With RPBE//r2SCAN+rVV10, we obtain for a neutral Bi atom on Ge's site in H-covered Ge(110) (1.36 nm² cell) (remark: r2SCAN+rVV10 missed its lab check) a segregation energy from the sixth atomic layer to the top atomic layer (negative if favourable) of -0.31 eV, a segregation energy from the sixth atomic layer to the second atomic layer (negative if favourable) of -0.18 eV, a segregation energy from the sixth atomic layer to the third atomic layer (negative if favourable) of -0.02 eV, a segregation energy from the sixth atomic layer to the fourth atomic layer (negative if favourable) of -0.02 eV and a segregation energy from the sixth atomic layer to the top atomic layer, with that site's H gone to the gas as ½ H2 (negative if favourable) of -1.70 eV.